Relaxed structures from a DFT study of interstitial H near the interface of HfO2/SiO2 on Si(001)

They can include metastable forms and reference structures, such as a clean host or a free molecule. Learned potentials proposed many of the starting structures, and made any amorphous part.

A periodic cell (H5Hf33O130Si122, charge +1), relaxed in HSE06:
290
Lattice="10.8885 0 0 0 10.8885 0 1.0762 -0.3654 37.9438" pbc="T T T"
O 2.848 2.739 0.157
O 8.307 8.114 0.189
Si 4.021 3.865 0.322
Si 9.444 9.272 0.269
Si 1.977 7.058 0.396
Si 4.074 9.391 0.426
Si 1.58 1.761 0.458
Si 7.173 6.996 0.509
Si 7.487 1.797 0.552
Si 9.152 3.578 0.621
Si 2.804 0.059 1.621
Si 0.22 8.157 1.554
Si 8.461 0.025 1.706
Si 5.661 2.777 1.659
Si 3.006 5.473 1.735
Si 8.28 5.394 1.794
Si 5.61 8.213 1.755
Si 0.077 2.783 1.877
Si 4.254 1.38 2.979
Si 9.762 6.798 2.996
Si 1.51 9.539 3.004
Si 7.018 9.585 3.05
Si 1.541 4.172 3.085
Si 4.327 6.812 3.135
Si 9.76 1.296 3.192
Si 6.91 4.106 3.158
Si 5.613 0.035 4.384
Si 2.912 2.744 4.375
Si 8.333 2.711 4.435
Si 0.193 5.502 4.444
Si 2.896 8.197 4.385
Si 8.386 8.172 4.364
Si 5.628 5.469 4.532
Si 0.236 10.842 4.493
Si 1.591 1.376 5.782
Si 6.966 1.369 5.777
Si 4.236 4.083 5.798
Si 9.718 4.094 5.769
Si 7.044 6.838 5.797
Si 1.552 6.854 5.779
Si 4.271 9.547 5.759
Si 9.719 9.499 5.791
Si 8.348 0.001 7.102
Si 5.623 2.734 7.131
Si 11.089 2.732 7.122
Si 2.895 5.476 7.124
Si 5.648 8.193 7.127
Si 2.938 0.021 7.15
Si 8.38 5.452 7.154
Si 11.08 8.165 7.157
Si 4.304 1.38 8.513
Si 9.705 1.362 8.462
Si 1.551 4.117 8.478
Si 6.988 4.084 8.486
Si 4.282 6.81 8.478
Si 9.734 6.808 8.525
Si 1.56 9.531 8.488
Si 7.017 9.548 8.49
Si 11.046 -0.02 9.812
Si 8.338 2.707 9.835
Si 2.945 2.787 9.819
Si 5.637 5.447 9.844
Si 2.942 8.181 9.842
Si 5.685 0.023 9.853
Si 11.091 5.444 9.869
Si 8.358 8.179 9.86
Si 1.555 1.379 11.051
Si 9.678 4.083 11.175
Si 1.578 6.82 11.201
Si 6.98 6.817 11.2
Si 4.349 9.531 11.182
Si 9.698 9.536 11.248
Si 7.02 1.356 11.269
Si 4.309 4.105 11.252
Si 2.962 0.085 12.375
Si 11.055 2.652 12.408
Si 8.335 5.464 12.546
Si 5.67 2.728 12.632
Si 2.961 5.515 12.584
Si 5.678 8.177 12.614
Si 11.102 8.173 12.557
Si 8.324 -0.042 12.676
Si 1.525 4.037 13.682
Si 1.669 9.602 13.719
Si 4.276 1.306 13.902
Si 9.785 1.318 13.902
Si 9.725 6.813 13.908
Si 7.013 4.12 13.992
Si 4.257 6.908 14.03
Si 7.002 9.476 14.134
Si 2.62 2.51 15.03
Si 10.929 5.175 15.037
Si 0.563 0.181 15.135
Si 8.725 2.967 15.149
Si 3.286 8.767 15.183
Si 5.093 10.395 15.207
Si 5.861 5.755 15.288
Si 8.238 7.84 15.443
O 1.564 1.391 15.581
O 9.835 4.081 15.647
O 7.056 6.764 15.752
H 0.822 5.798 16.128
O 3.056 3.323 16.372
O 8.164 2.194 16.479
O 11.212 10.246 16.541
H 5.359 -0.065 16.61
O 5.148 5.363 16.703
O 2.504 8.646 16.655
O 8.91 8.085 16.939
Si 1.298 9.352 17.493
Si 2.587 3.377 17.912
O 6.464 3.492 17.934
Si 7.87 2.695 17.98
O 1.069 3.976 18.046
O 10.043 5.912 17.981
Si 5.315 4.611 18.104
Si 9.805 7.502 18.163
O 11.241 8.24 18.191
O 2.656 1.895 18.532
O 9.221 3.472 18.47
O 3.823 4.191 18.61
Si 10.504 4.484 18.604
O 1.975 10.243 18.668
O 7.529 1.461 18.945
O 5.941 5.537 19.287
Si 2.071 0.747 19.476
O 9.06 7.739 19.622
O 0.575 1.239 19.896
O 6.692 10.056 19.97
Si 7.566 0.523 20.236
O 10.724 4.7 20.186
O 9.148 0.203 20.476
O 2.953 0.59 20.822
Si 6.384 5.159 20.79
Si 10.412 0.989 21.062
O 7.828 4.523 21.102
Si 9.243 7.958 21.213
Hf 6.029 8.776 21.28
O 5.3 4.13 21.453
O 6.377 6.628 21.502
O 7.096 1.203 21.619
O 10.391 8.913 21.649
O 3.282 5.743 21.685
Hf 9.729 4.417 21.784
O 10.048 2.371 21.907
O 4.184 8.226 21.892
O 7.88 8.509 22.021
O 9.368 6.539 22.064
O 2.857 3.144 22.179
Si 3.912 4.351 22.208
O 1.599 7.694 22.182
O 11.076 0.251 22.353
Si 3.062 7.174 22.38
O 5.438 10.256 22.553
Hf 3.165 1.031 22.714
O 11.3 4.747 23.122
Hf 0.748 9.229 23.14
Hf 7.605 6.599 23.283
O 2.646 9.98 23.303
Hf 6.594 0.845 23.497
O 4.894 1.922 23.558
O 1.625 1.776 23.734
O 3.877 4.561 23.87
O 8.884 4.829 23.933
O 6.498 5 23.87
Hf 10.46 1.513 23.957
O 8.429 1.955 24.023
O 3.402 7.177 24.042
O 5.925 7.594 24.036
Hf 4.502 9.187 24.12
Hf 1.868 3.791 24.167
Hf 10.49 6.011 24.635
O 8.79 7.394 24.735
O 11.491 7.84 24.68
O 10.618 10.59 24.794
O 6.321 10.145 24.851
Hf 7.537 3.594 25.013
Hf 5.059 5.932 24.993
O 3.841 0.306 25.152
O 11.026 3.008 25.278
O 1.418 5.471 25.39
O 6.572 1.692 25.529
Hf 4.543 2.225 25.704
O 2.709 3 25.912
O 5.628 4.045 25.991
Hf 2.172 7.303 26.008
O 3.673 8.748 25.963
O 6.699 6.398 26.397
O 3.776 6.022 26.515
O 9.885 5.964 26.552
Hf 6.829 -0.168 26.731
Hf 8.477 7.454 26.727
O 8.544 9.634 26.712
Hf 10.535 10.367 26.839
O 1.508 0.714 26.941
O 8.013 3.79 26.908
O 1.349 9.122 26.939
Hf 3.143 10.453 26.94
O 9.927 1.389 27.108
Hf 0.964 2.651 27.173
O 4.653 1.084 27.433
O 5.81 9.348 27.652
Hf 6.545 4.97 27.898
O 10.112 7.89 27.996
O 1.933 6.842 28.05
O 7.21 1.199 28.224
O 10.414 3.893 28.206
O 2.241 3.751 28.343
Hf 8.861 2.516 28.378
O 4.904 3.806 28.528
Hf 3.392 5.415 28.48
O 8.143 6.153 28.512
Hf 10.072 5.846 28.762
O 5.2 6.45 28.85
O 3.092 9.6 28.885
O 10.655 10.275 28.932
Hf 0.948 8.493 28.974
Hf 5.557 1.991 29.231
Hf 5.464 8.377 29.343
O 0.917 1.866 29.403
O 7.298 3.519 29.415
O 3.663 1.526 29.921
O 5.479 -0.112 30.142
O 11.148 6.98 30.133
O 7.187 8.34 30.192
O 9.268 1.899 30.263
Hf 2.321 3.01 30.254
O 2.867 5.15 30.37
Hf 10.851 0.528 30.584
O 9.561 4.714 30.742
Hf 3.383 10.438 30.667
H 6.144 -0.269 30.839
O 1.183 9.435 30.855
O 4.381 8.649 31.019
O 5.82 2.607 31.276
Hf 7.916 3.321 31.404
O 1.901 0.93 31.694
O 1.043 3.778 31.701
Si 7.683 8.493 31.728
O 9.195 8.039 31.897
Si 10.562 4.587 31.997
O 3.484 3.464 32.084
O 7.08 4.996 32.081
Hf 11.181 7.957 32.122
O 7.417 10.056 32.122
O 9.859 0.088 32.274
O 2.395 7.292 32.294
Hf 2.499 5.265 32.466
O 7.816 1.753 32.581
Si 4.803 2.682 32.552
O 11.202 5.921 32.627
O 6.602 7.66 32.667
O 3.145 9.928 32.821
Si 8.372 0.282 32.879
O 4.21 1.203 32.922
O 4.753 6.08 32.945
Si 2.703 0.573 33.101
O 9.74 3.678 33.086
Si 6.403 6.045 33.072
Hf 4.021 8.035 33.054
O 5.401 3.384 33.886
O 11.114 8.744 33.92
O 1.856 0.863 34.391
O 2.441 5.265 34.413
O 8.143 0.07 34.482
O 7.145 5.927 34.506
Si 9.943 3.481 34.757
O 3.375 7.671 34.877
O 11.477 2.973 35.106
O 8.777 2.483 35.2
O 9.216 7.492 35.227
O 9.544 4.93 35.322
O 3.451 2.6 35.357
Si 5.081 2.845 35.413
Si 10.707 8.161 35.368
Si 7.767 1.25 35.538
O 6.163 1.61 35.508
Si 1.914 2.045 35.513
Si 8.425 6.108 35.501
Si 2.404 6.488 35.472
O 11.776 6.998 35.693
O 10.778 9.23 36.608
O 5.422 3.827 36.659
O 2.804 5.911 36.927
O 8.134 0.8 37.029
O 1.824 1.338 36.956
O 7.795 6.053 36.986
H 10.704 3.631 37.231
H 5.794 9.591 37.152
O 4.074 7.886 37.894

A periodic cell (H5Hf33O130Si122, charge -1), relaxed in HSE06:
290
Lattice="10.8885 0 0 0 10.8885 0 1.0762 -0.3654 37.9438" pbc="T T T"
O 2.841 2.745 0.201
O 8.305 8.133 0.249
Si 4.015 3.873 0.309
Si 9.449 9.284 0.278
Si 1.582 1.743 0.441
Si 2.003 7.081 0.359
Si 4.102 9.425 0.438
Si 7.183 6.991 0.504
Si 7.488 1.811 0.587
Si 9.159 3.587 0.629
Si 0.235 8.161 1.54
Si 2.819 0.075 1.636
Si 8.472 0.035 1.725
Si 5.659 2.802 1.671
Si 3.008 5.49 1.72
Si 8.29 5.402 1.805
Si 5.621 8.215 1.754
Si 0.085 2.778 1.867
Si 4.261 1.4 2.99
Si 9.775 6.811 2.993
Si 1.518 9.544 2.999
Si 1.546 4.181 3.069
Si 4.327 6.822 3.13
Si 7.023 9.591 3.053
Si 9.769 1.309 3.201
Si 6.913 4.123 3.167
Si 5.618 0.044 4.385
Si 8.335 2.723 4.439
Si 2.913 2.762 4.374
Si 0.199 5.507 4.437
Si 2.899 8.207 4.383
Si 8.395 8.182 4.364
Si 0.246 -0.039 4.491
Si 5.629 5.486 4.534
Si 1.593 1.389 5.78
Si 6.968 1.379 5.777
Si 4.236 4.099 5.798
Si 9.72 4.107 5.768
Si 1.555 6.862 5.774
Si 7.046 6.853 5.797
Si 9.724 9.513 5.789
Si 4.272 9.558 5.757
Si 2.938 0.034 7.147
Si 8.351 0.013 7.101
Si 5.621 2.745 7.127
Si 11.088 2.743 7.12
Si 2.897 5.491 7.124
Si 5.649 8.206 7.126
Si 8.379 5.464 7.152
Si 11.082 8.174 7.152
Si 4.302 1.391 8.509
Si 9.703 1.377 8.463
Si 1.549 4.131 8.472
Si 6.983 4.097 8.482
Si 4.282 6.825 8.48
Si 9.733 6.821 8.521
Si 1.558 9.544 8.484
Si 7.018 9.56 8.486
Si 5.685 0.035 9.847
Si 11.042 -0.009 9.809
Si 8.329 2.722 9.833
Si 2.942 2.801 9.811
Si 5.636 5.46 9.845
Si 2.94 8.197 9.841
Si 11.087 5.456 9.863
Si 8.355 8.189 9.856
Si 1.548 1.397 11.041
Si 4.303 4.116 11.249
Si 9.665 4.105 11.168
Si 1.572 6.834 11.194
Si 6.98 6.828 11.202
Si 4.353 9.545 11.178
Si 9.69 9.548 11.243
Si 7.011 1.369 11.266
Si 2.968 0.111 12.357
Si 11.035 2.668 12.389
Si 11.092 8.183 12.55
Si 5.662 2.741 12.633
Si 2.952 5.526 12.575
Si 8.332 5.481 12.557
Si 5.676 8.185 12.616
Si 8.311 -0.033 12.671
Si 1.499 4.055 13.657
Si 1.672 9.622 13.676
Si 4.262 1.328 13.906
Si 9.767 1.336 13.885
Si 9.719 6.838 13.924
Si 7.008 4.127 13.996
Si 4.256 6.906 14.024
Si 6.994 9.488 14.14
Si 2.591 2.54 15.016
Si 10.917 5.186 15.04
Si 0.552 0.191 15.086
Si 3.272 8.77 15.146
Si 8.707 2.965 15.165
Si 5.075 10.405 15.2
Si 5.854 5.753 15.302
O 1.547 1.4 15.547
Si 8.23 7.862 15.473
O 9.821 4.087 15.62
O 7.046 6.779 15.723
H 0.813 5.799 16.131
O 2.989 3.42 16.318
O 11.166 10.21 16.446
O 8.151 2.189 16.485
H 5.337 -0.064 16.605
O 2.461 8.618 16.585
O 5.17 5.351 16.714
O 8.868 8.102 16.971
Si 1.26 9.341 17.425
Si 2.55 3.433 17.879
O 6.44 3.449 17.932
Si 7.867 2.681 18.008
O 1.046 4.047 18.04
O 9.998 5.935 17.994
Si 5.324 4.6 18.132
O 11.225 8.237 18.14
Si 9.778 7.524 18.207
O 2.596 1.915 18.382
O 9.213 3.493 18.43
O 1.94 10.279 18.534
O 3.809 4.196 18.581
Si 10.474 4.515 18.641
O 7.582 1.44 18.967
O 5.958 5.521 19.294
Si 2.028 0.777 19.355
O 9.101 7.81 19.667
O 11.422 1.267 19.783
O 6.727 10.047 19.981
O 10.685 4.708 20.209
Si 7.578 0.511 20.288
O 9.168 0.22 20.56
O 2.959 0.602 20.642
Si 6.378 5.137 20.824
Si 10.472 1.012 21.051
O 7.809 4.449 21.059
Si 9.224 7.979 21.289
Hf 6 8.741 21.275
O 5.237 4.124 21.406
O 6.391 6.598 21.53
O 4.127 8.176 21.451
O 7.044 1.208 21.63
O 3.211 5.762 21.652
Hf 9.683 4.434 21.839
O 10.32 8.968 21.797
O 10.093 2.377 21.904
O 9.336 6.528 22.048
O 2.779 3.176 22.067
Si 3.84 4.371 22.149
O 1.606 7.78 22.126
O 7.856 8.484 22.065
O 11.324 0.314 22.25
Si 3.084 7.255 22.26
Hf 2.97 1.07 22.553
O 5.557 10.066 22.671
O 11.264 4.789 23.125
Hf 0.795 9.257 23.18
O 2.738 10.024 23.3
Hf 7.575 6.639 23.364
Hf 6.558 0.812 23.523
O 4.691 1.662 23.453
O 1.62 1.855 23.774
O 3.841 4.551 23.812
O 6.436 4.983 23.778
O 8.848 4.869 23.92
O 3.468 7.299 23.914
Hf 10.46 1.568 23.968
O 8.441 1.965 24.003
O 5.933 7.612 24.125
Hf 1.843 3.858 24.174
Hf 4.476 9.285 24.321
Hf 10.463 6.037 24.68
O 8.84 7.439 24.738
O 11.526 7.869 24.702
O 10.713 10.632 24.718
Hf 7.465 3.622 25
Hf 5.039 5.902 24.972
O 6.289 10.184 25.048
O 6.437 1.845 25.294
O 10.985 3.067 25.261
O 3.851 0.172 25.384
O 1.423 5.514 25.387
Hf 4.443 2.177 25.669
O 2.654 3.072 25.898
O 5.533 4.035 25.977
Hf 2.152 7.317 26.101
O 3.714 8.669 26.127
O 6.833 6.144 26.218
O 3.75 6.014 26.505
O 9.895 5.908 26.571
O 8.69 9.736 26.586
Hf 8.457 7.507 26.749
Hf 10.612 10.421 26.802
O 7.959 3.642 26.908
O 1.564 0.75 26.997
O 9.979 1.43 27.03
O 1.354 9.117 27.002
Hf 6.784 10.367 26.97
Hf 0.951 2.65 27.159
Hf 3.194 10.392 27.202
O 4.558 1.353 27.46
O 6.843 8.452 27.566
Hf 6.546 4.899 27.84
O 10.053 7.83 28.035
O 1.932 6.864 28.121
O 7.193 1.055 28.189
O 10.359 3.834 28.234
O 5.005 9.893 28.266
Hf 8.853 2.413 28.36
O 2.202 3.748 28.36
Hf 3.385 5.394 28.49
O 8.095 6.067 28.532
O 4.895 3.841 28.559
Hf 10.016 5.786 28.757
O 5.216 6.367 28.812
O 10.553 10.301 28.878
Hf 11.693 8.505 29.066
Hf 5.559 2.011 29.17
Hf 5.737 8.216 29.247
O 2.555 9.815 29.185
O 0.858 1.855 29.445
O 7.279 3.425 29.38
O 3.711 1.571 29.916
Hf 2.291 2.959 30.245
O 11.059 6.883 30.182
O 9.182 1.828 30.277
O 7.332 8.339 30.336
H 5.548 0.209 30.356
O 2.878 5.096 30.391
Hf 10.828 0.457 30.606
Hf 3.699 10.503 30.612
O 9.521 4.616 30.799
O 4.563 8.665 30.884
O 11.532 9.348 30.976
O 5.797 2.666 31.273
Hf 7.874 3.25 31.38
O 1.942 0.838 31.632
O 1.03 3.705 31.709
Si 7.649 8.469 31.898
Si 10.545 4.488 32.024
O 3.429 3.397 32.143
O 7.107 4.971 32.109
O 2.4 7.246 32.207
O 9.078 7.847 32.217
Hf 11.05 7.836 32.173
O 7.447 10.001 32.343
O 9.853 0.208 32.363
Hf 2.473 5.217 32.446
Si 4.79 2.658 32.54
O 7.735 1.757 32.671
O 11.201 5.802 32.688
O 6.461 7.634 32.736
O 3.22 9.87 32.706
O 4.239 1.153 32.892
O 4.731 5.971 32.932
Hf 4.065 7.973 32.9
Si 8.366 0.308 32.954
Si 2.73 0.495 33.023
O 9.761 3.581 33.146
Si 6.379 5.985 33.088
O 5.389 3.346 33.896
O 11.152 8.728 33.957
O 1.919 0.795 34.352
O 2.441 5.263 34.421
O 7.172 5.906 34.522
O 8.202 0.104 34.58
Si 9.962 3.446 34.786
O 3.44 7.676 34.787
O 11.486 2.89 35.152
O 8.774 2.522 35.339
O 9.6 4.917 35.343
O 9.269 7.468 35.305
O 3.456 2.555 35.396
Si 5.077 2.825 35.41
Si 2.473 6.519 35.42
Si 10.755 8.158 35.39
Si 1.934 1.963 35.482
Si 8.463 6.081 35.495
Si 7.773 1.268 35.597
O 6.165 1.609 35.578
O 11.863 7.047 35.773
O 10.782 9.243 36.638
O 5.403 3.827 36.661
O 1.853 1.259 36.946
O 2.91 5.946 36.889
O 7.829 6.027 36.996
O 8.106 0.793 37.102
H 5.83 9.635 37.177
H 10.726 3.651 37.252
O 4.086 7.938 37.92
